Simulation summary

Calculations on Ni incorporated on the Si sublattice in 3C-SiC [F4̄3m, cubic] (charge state +2, free-carrier scattering neglected) with HSE06 (partly with r2SCAN force constants) + T-matrix and Boltzmann transport (remark: the same calculation in r2SCAN missed its lab check on dopants that give free carriers; the defect's scattering is probably a little low; may not be converged in the phonon mesh; from a small supercell, whose images affect the defect strongly) yield a threshold defect concentration (10% decrease in lattice thermal conductivity κ_lat, 300 K) of 4.2e+18 per cm³ and a threshold defect concentration (50% decrease in lattice thermal conductivity κ_lat, 300 K) of 8.1e+19 per cm³.